Computed values

Crystal  Case  Method  Remark  Result
copper substituted on an W site at the coincidence interface of tetragonal WSi2(110) with Si-terminated 3C-polytype SiC(111)  Γ = 1/0.71 atoms/nm², 4:9 interface supercell, twisted by 0.2°, SiC lattice strained -1.7% and -2.5%  PBEsol  not checked against measurements; an idealized interface, with no sites tried inside the SiC  E_seg at the most stable segregation site, relative to a substitutional site in bulk WSi2 (negative if bound) -1.74 eV
Ti substituting for W at the coincidence interface of tetragonal WSi2(110) with Ti-terminated TiN(111)  substitutional solute on the W sublattice at 3.4 Å from the interfacial plane, 0.71 nm² per solute, 4:9 supercell matching, rotation 0.2°, in-plane strain in TiN of 1.2% and 0.4%  r2SCAN  not checked against measurements; an idealized interface, with no sites tried inside the TiN  segregation energy relative to a substitutional site in bulk WSi2 (negative = favorable segregation) 0.03 eV